Computed values

1. ScSbSe3 (space group P21/m): r2SCAN+D3(BJ) average volume per atom 26.2 Å³ per atom
2. Ga3Al2P2Sb3 (space group R3m), +6.75% [11-20]/[1-100] shear strain: DFT (r2SCAN) average nearest-neighbor distance ⟨dNN⟩ 2.479 Å, smallest first-neighbour distance of phosphorus 2.371 Å, longest P–neighbour distance in the first coordination sphere 2.541 Å